Simulation summary

We ran GGA-PBE on K2TaBiO6 (space group Fm-3m, cubic) (remark: doubtful: the cell and its end members may not have kept one structure) and found that its energy relative to the composition-weighted average of KTaO3 and KBiO3 in their Pm-3m forms is 7.625 meV/atom.